Crystal  Symmetry  Case  Theory  Remark  Result
trigonal SnGeSi  P3̄m1, No. 164  +1.5% equibiaxial strain in (0001)  PET-OMAD-S (machine-learned potential)  -  ΔE vs. the undeformed cell 4.248 meV atom⁻¹; average in-plane stress (tensile positive) 1.740 GPa
rhombohedral In₂Ga₃As₂Sb₃  R3m, No. 160  +1% equibiaxial strain in (101̄0)  HSE06  -  ΔE vs. the undeformed cell 2.044 meV atom⁻¹; average in-plane stress (tensile positive) 1.092 GPa
rhombohedral SrLaPSe  R3m, No. 160  (0001) plane strained biaxially by +1.6%, remaining dimensions unchanged  MS2  -  ΔE vs. the undeformed cell 6.051 meV atom⁻¹; average in-plane stress (tensile positive) 2.066 GPa
monoclinic CsLiSnBr₄Cl₂  C2, No. 5  (001) plane strained biaxially by -3%, remaining dimensions unchanged  PET-MAD-S 1.6 (machine-learned potential)  -  ΔE vs. the undeformed cell 7.100 meV atom⁻¹; average in-plane stress (tensile positive) -1.165 GPa
trigonal MgCd₂S₂Te  P3m1, No. 156  +3% equibiaxial strain in (0001)  SevenNet-l3i5 (machine-learned potential)  -  ΔE vs. the undeformed cell 11.84 meV atom⁻¹; average in-plane stress (tensile positive) 2.178 GPa
rhombohedral ScAlN₂  R3m, No. 160  +2% equibiaxial strain in (0001)  BEEF-vdW  -  ΔE vs. the undeformed cell 9.518 meV atom⁻¹; average in-plane stress (tensile positive) 5.899 GPa
face-centered cubic Au  -  -1.5% equibiaxial strain in (111)  r2SCAN+rVV10  doubtful  ΔE vs. the undeformed cell 2.528 meV atom⁻¹
tetragonal B₂PAs  P4̄m2, No. 115  -0.75% equibiaxial strain in (100)  PET-OMat-S (machine-learned potential)  -  ΔE vs. the undeformed cell 1.624 meV atom⁻¹; average in-plane stress (tensile positive) -2.738 GPa
Ge6SiC  R3m  +0.5% uniaxial strain along [0001]  MACE-MPA-0 (machine-learned potential)  -  ΔE vs. the undeformed cell 0.177 meV atom⁻¹; σ (uniaxial, tension positive) 0.557 GPa
trigonal Al₃N₂P  P3m1, No. 156  shear strain of +4.5% between the [0001] and [112̄0] directions  HISS  -  ΔE vs. the undeformed cell 6.124 meV atom⁻¹; shear stress component 3.330 GPa
tetragonal TiNbO₄  I4̄m2, No. 119  +2% strain applied along the [001] axis  SevenNet-0 (machine-learned potential)  -  ΔE vs. the undeformed cell 1.273 meV atom⁻¹; σ (uniaxial, tension positive) 1.649 GPa
Si2SnGe  Cc  +2% uniaxial strain along [001]  SevenNet-0 (machine-learned potential)  -  ΔE vs. the undeformed cell 1.946 meV atom⁻¹; σ (uniaxial, tension positive) 1.264 GPa